Crystal & Symmetry & System & Method & Result & experiment \\
\hline
FeTaTe2 & P21/c & - & r2SCAN+rVV10 & calculated density 8.69 g/cm3; energy relative to competing phases 47 meV per atom; cohesion energy 4.84 eV atom⁻¹; Fermi-level density of states 0.25 per eV per atom & - \\
WMo₂O₆ & #136 & - & r2SCAN+U & calculated density 7.33 g/cm3; energy relative to competing phases -13 meV per atom & - \\
Pb₂WO₅ & #12 & - & r²SCAN & calculated density 7.98 g/cm3; energy relative to competing phases 5 meV per atom; cohesion energy 5.35 eV atom⁻¹ & - \\
Nb3Se4 & P63/m & - & r²SCAN & calculated density 6.40 g/cm3; energy relative to competing phases -47 meV per atom; cohesion energy 5.22 eV atom⁻¹; Fermi-level density of states 0.46 per eV per atom & - \\
PbMg₃V₁₆O₃₆ & #79 & - & r2SCAN+U & calculated density 4.22 g/cm3; energy relative to competing phases 57 meV per atom & - \\
CaPrCrO4 & Cmc21 & - & r2SCAN+U & calculated density 5.58 g/cm3; energy relative to competing phases 41 meV per atom & - \\
ZnCN₂ & #122 & - & r²SCAN & calculated density 3.34 g/cm3; energy relative to competing phases -132 meV per atom; cohesion energy 4.80 eV atom⁻¹ & - \\
MgAu₂ & #139 & - & r²SCAN & calculated density 13.21 g/cm3; energy relative to competing phases 6 meV per atom; cohesion energy 3.31 eV atom⁻¹; Fermi-level density of states 0.29 per eV per atom & - \\
Y₂₄Cu₇RuO₄₈ & #1 & - & r2SCAN+U & calculated density 5.52 g/cm3; energy relative to competing phases 56 meV per atom & - \\
Mg₃₂CrPt₁₆Sn₁₅ & #42 & - & r²SCAN & calculated density 7.65 g/cm3; energy relative to competing phases 28 meV per atom; cohesion energy 3.68 eV atom⁻¹; Fermi-level density of states 0.16 per eV per atom & - \\
HoAuIn & P-62m & - & r²SCAN & calculated density 11.78 g/cm3; energy relative to competing phases -62 meV per atom; Fermi-level density of states 0.33 per eV per atom & - \\
Fe₂CoGa₄ & #12 & - & r²SCAN & calculated density 7.77 g/cm3; energy relative to competing phases 130 meV per atom; cohesion energy 3.66 eV atom⁻¹; Fermi-level density of states 0.31 per eV per atom & - \\
FeNbO4 & C2/m & - & r²SCAN & calculated density 4.62 g/cm3; energy relative to competing phases -4 meV per atom; cohesion energy 6.14 eV atom⁻¹ & - \\
Sr₅Ge₃ & #140 & - & r2SCAN+rVV10 & calculated density 4.21 g/cm3; energy relative to competing phases 8 meV per atom; cohesion energy 3.41 eV atom⁻¹; Fermi-level density of states 0.28 per eV per atom & - \\
TiNb₅C₄ & #12 & - & r²SCAN & calculated density 7.29 g/cm3; energy relative to competing phases -5 meV per atom; cohesion energy 7.43 eV atom⁻¹; Fermi-level density of states 0.29 per eV per atom & - \\
MgB₂C₂ & #58 & - & r²SCAN & calculated density 2.53 g/cm3; energy relative to competing phases -108 meV per atom; cohesion energy 6.08 eV atom⁻¹ & - \\
RuGa₁₅Bi₈P₈ & #5 & - & r2SCAN+rVV10 & calculated density 6.41 g/cm3; energy relative to competing phases 160 meV per atom; cohesion energy 3.30 eV atom⁻¹; Fermi-level density of states 0.17 per eV per atom & - \\
spinel MgIn₂O₄ & #227 & - & r²SCAN & calculated density 5.91 g/cm3; energy relative to competing phases 41 meV per atom; cohesion energy 4.67 eV atom⁻¹ & - \\
Ga₇Al₂₄CrN₃₂ & #8 & - & r²SCAN & calculated density 3.98 g/cm3; energy relative to competing phases 31 meV per atom; cohesion energy 5.47 eV atom⁻¹ & - \\
Ni₇InAs₂ & #139 & - & r²SCAN & calculated density 8.66 g/cm3; energy relative to competing phases 23 meV per atom; cohesion energy 4.24 eV atom⁻¹; Fermi-level density of states 0.53 per eV per atom & - \\
low-temperature Ru₂Ge₃ & - & - & r²SCAN & calculated density 9.19 g/cm3; energy relative to competing phases -85 meV per atom; cohesion energy 5.17 eV atom⁻¹ & density 9.23 g/cm³ (orthorhombic) \\
FeCoB & #46 & - & r²SCAN & calculated density 7.85 g/cm3; energy relative to competing phases 22 meV per atom; cohesion energy 5.43 eV atom⁻¹; Fermi-level density of states 0.49 per eV per atom & - \\
Nb3Fe3N & Fd-3m & no spin & r²SCAN & calculated density 8.71 g/cm3; cohesion energy 5.72 eV atom⁻¹; Fermi-level density of states 0.674 per eV per atom & - \\
Cu₁₆Cd₈TiSn₇Te₃₂ & #121 & - & r²SCAN & calculated density 5.94 g/cm3; energy relative to competing phases 24 meV per atom; cohesion energy 2.96 eV atom⁻¹ & - \\
La₁₆CoNi₁₁Rh₄ & #42 & no spin & r²SCAN & calculated density 7.57 g/cm3; cohesion energy 4.76 eV atom⁻¹; Fermi-level density of states 0.693 per eV per atom & - \\
ordered CdTe₀.₇₅S₀.₂₅ & #25 & - & r2SCAN+rVV10 & calculated density 5.62 g/cm3; energy relative to competing phases 21 meV per atom; cohesion energy 2.55 eV atom⁻¹ & - \\
Ce₂Ni₅B₄ & #12 & - & r²SCAN & calculated density 7.64 g/cm3; energy relative to competing phases 14 meV per atom; cohesion energy 5.58 eV atom⁻¹; Fermi-level density of states 0.69 per eV per atom & - \\
Nb5AlSn2 & I4/mcm & - & r²SCAN & calculated density 8.19 g/cm3; energy relative to competing phases -29 meV per atom; cohesion energy 5.57 eV atom⁻¹; Fermi-level density of states 0.57 per eV per atom & - \\
TaGa & P213 & - & r²SCAN & calculated density 12.39 g/cm3; cohesion energy 5.47 eV atom⁻¹; Fermi-level density of states 0.648 per eV per atom & - \\
Ti₃Zn₂Ga & #65 & - & GGA-PBEsol & calculated density 6.39 g/cm3; energy relative to competing phases -1 meV per atom; Fermi-level density of states 0.97 per eV per atom & - \\
barite-type BaCrO₄ & - & - & r²SCAN & calculated density 4.55 g/cm3; energy relative to competing phases -177 meV per atom; cohesion energy 5.40 eV atom⁻¹ & density 4.5 g/cm³ (288 K, printed as specific gravity) \\
Al₇W₈ReO₃₂ & #1 & - & r2SCAN+U & calculated density 8.03 g/cm3; energy relative to competing phases 26 meV per atom & - \\